Calculated properties

tetragonal Ga2MnBaGe (space group P4/mmm) by MACE-MPA-0 (machine-learned potential) → lowest zone-center optical phonon frequency (negative if imaginary) 53.40 cm⁻¹
ScZrRuCo (space group P4mm), -2.4% biaxial strain in the (100) plane by HSE06 → lowest zone-center optical phonon frequency (negative if imaginary) 129.2 cm⁻¹
trigonal TaSnTiSe6 (space group P3m1) by rVV10 → lowest zone-center optical phonon frequency (negative if imaginary) 19.27 cm⁻¹
zinc-blende AlAs, [110] axis strained uniaxially by -3% by PBEsol → lowest zone-center optical phonon frequency (negative if imaginary) 354.9 cm⁻¹, average electronic part of the relative permittivity 9.479, static refractive index n(0) averaged over directions 3.079; vs measured: unstrained AlAs (F-43m): refractive index 3.18 (near band-gap wavelength); unstrained AlAs (zincblende, F-43m): electronic permittivity 8.16
tetragonal NbZr2ScO8 (space group I-4) by PBEsol → lowest zone-center optical phonon frequency (negative if imaginary) 97.79 cm⁻¹, average electronic part of the relative permittivity 5.720, static refractive index n(0) averaged over directions 2.392, optical birefringence (extraordinary minus ordinary) -0.126
orthorhombic SnAlInLa (space group Pmmm) by PET-OMAD-S (machine-learned potential) → lowest zone-center optical phonon frequency (negative if imaginary) 72.33 cm⁻¹
tetragonal BiAg3S4 (space group I-42m) by r2SCAN → lowest zone-center optical phonon frequency (negative if imaginary) 31.86 cm⁻¹, isotropic average of the lattice thermal conductivity tensor at 300 K 0.801 W/m·K, 300 K lattice thermal conductivity (LTC) transverse to the c axis 0.811 W/m·K, κL along the c axis at 300 K 0.780 W/m·K, lattice thermal conductivity (κxx + κyy + κzz)/3 at 300 K with one isotope per element 0.802 W/m·K
rhombohedral RbSbTe2 (space group R-3m) by PBEsol → lowest zone-center optical phonon frequency (negative if imaginary) 57.69 cm⁻¹
rhombohedral AlY3N4 (space group R3m), with the lattice vectors of In3AlN4 by PBEsol → lowest zone-center optical phonon frequency (negative if imaginary) -37.56 cm⁻¹
MgCdS2 (space group I-42d) by PBEsol → lowest zone-center optical phonon frequency (negative if imaginary) 63.35 cm⁻¹, isotropic average of the lattice thermal conductivity tensor at 300 K 8.133 W/m·K, 300 K lattice thermal conductivity (LTC) transverse to the c axis 7.749 W/m·K, κL along the c axis at 300 K 8.902 W/m·K, lattice thermal conductivity (κxx + κyy + κzz)/3 at 300 K with one isotope per element 8.310 W/m·K
FeV (space group Pm-3m), -3% biaxial strain in the (001) plane, other dimensions held by LDA → lowest zone-center optical phonon frequency (negative if imaginary) 222.8 cm⁻¹
Sc3C2 (space group R-3c) by PET-OMat-S (machine-learned potential) → lowest zone-center optical phonon frequency (negative if imaginary) 131.1 cm⁻¹
rhombohedral NiRu3Sc2 (space group R-3m) by PBEsol → lowest zone-center optical phonon frequency (negative if imaginary) 119.0 cm⁻¹, phonon-induced electrical resistivity parallel to the basal plane at 300 K 25.91 μΩ cm, phonon contribution to the c-axis resistivity at 300 K 115.0 μΩ cm, λe-ph 0.414, electron MFP at 300 K 5.685 nm
rhombohedral BiTlTe2 (space group R3m) by PBEsol → lowest zone-center optical phonon frequency (negative if imaginary) 44.82 cm⁻¹
Ta2VPt (space group P4/mmm) by PBEsol → lowest zone-center optical phonon frequency (negative if imaginary) 106.0 cm⁻¹
monoclinic Sn4SSe2Te (space group C2/m), with the lattice vectors of Pb4SSe2Te by r2SCAN → lowest zone-center optical phonon frequency (negative if imaginary) -108.2 cm⁻¹
trigonal AlGaNP (space group P3m1), [0001] axis strained uniaxially by +3% by r2SCAN → lowest zone-center optical phonon frequency (negative if imaginary) 126.9 cm⁻¹
Heusler Co2MnGa (space group Fm-3m) by SevenNet-l3i5 (machine-learned potential) → lowest zone-center optical phonon frequency (negative if imaginary) 163.8 cm⁻¹
tetragonal RhLaSi3 (space group I4mm) by HSE06 → lowest zone-center optical phonon frequency (negative if imaginary) 133.9 cm⁻¹
trigonal Zn3HgMg2Te6 (space group P3m1) by r2SCAN → lowest zone-center optical phonon frequency (negative if imaginary) 18.62 cm⁻¹
orthorhombic NiGe (space group Pnma), (010) biaxial strain, ε = -0.8% by r2SCAN → lowest zone-center optical phonon frequency (negative if imaginary) 103.2 cm⁻¹
trigonal Te (space group P3121), [0001] axis strained uniaxially by +1% by HSE06 → lowest zone-center optical phonon frequency (negative if imaginary) 83.09 cm⁻¹
hexagonal VMoTe4 (space group P-6m2) by rVV10 → lowest zone-center optical phonon frequency (negative if imaginary) 22.14 cm⁻¹
monoclinic InK2RbCl4 (space group P2/m), (001) biaxial strain, ε∥ = +1.5%, ε⊥ = 0 by PBEsol → lowest zone-center optical phonon frequency (negative if imaginary) 25.75 cm⁻¹, average electronic part of the relative permittivity 2.873, static refractive index n(0) averaged over directions 1.695
rhombohedral ordered SnSe0.5S1.5 (space group R-3m) by r2SCAN → lowest zone-center optical phonon frequency (negative if imaginary) 59.67 cm⁻¹
cubic AlYLaMg (space group F-43m) by PBEsol → lowest zone-center optical phonon frequency (negative if imaginary) 140.5 cm⁻¹, λe-ph 0.292, electron MFP at 300 K 4.353 nm
GdNiAs (space group P63/mmc), on the lattice of LaNiAs by SevenNet-0 (machine-learned potential) → lowest zone-center optical phonon frequency (negative if imaginary) 52.67 cm⁻¹
B5AlAs2Sb4 (space group P3m1) by MACE-MPA-0 (machine-learned potential) → lowest zone-center optical phonon frequency (negative if imaginary) 37.73 cm⁻¹
trigonal Cu2MgSrSi2 (space group P-3m1) by PET-OMAD-S (machine-learned potential) → lowest zone-center optical phonon frequency (negative if imaginary) 100.4 cm⁻¹
tetragonal HfLi4S4 (space group I-42m) by PBEsol+SOC → lowest zone-center optical phonon frequency (negative if imaginary) 113.1 cm⁻¹
hexagonal TiBaAs2 (space group P63/mmc), (0001) biaxial strain, ε∥ = +3.6%, ε⊥ = 0 by HISS → lowest zone-center optical phonon frequency (negative if imaginary) 60.45 cm⁻¹
cubic K6OSI2 (space group Fm-3m) by MACE-MPA-0 (machine-learned potential) → lowest zone-center optical phonon frequency (negative if imaginary) -43.80 cm⁻¹